Ge2Si (Imm2), under uniaxial strain of -1.5% in the [001] direction
functional: optB88-vdW
mean atomic volume: 22.7 Å³ per atom

Ti2ZnN (P63/mmc)
functional: SG4
electronic density of states near the Fermi level (within about 0.2 eV): 0.538 states/eV per atom